DFT results

Formula & Space group & System & Functional & Result \\
\hline
Sb3AsTe3 & C2/m, #12 & - & rVV10 & density of electronic states g(E) within roughly 0.4 eV on either side of the Fermi level 0.182 states/eV per atom \\
AuTlI6 & C2/m, #12 & (100) facet, 7.2 Å thick layer & DFT-PBEsol & surface energy γ 0.21 J m-2 \\
Al4NiCo2 & R3m, #160 & (11-20) facet, 6.8 Å thick layer & DFT-PBEsol & vacuum work function 4.23 eV \\
SiBiSe3 & R-3, #148 & In_Si, 1-in-6 replacement & MACE-MPA-0+D3(BJ) (machine-learned potential) & substitution energy E_sub 0.77 eV \\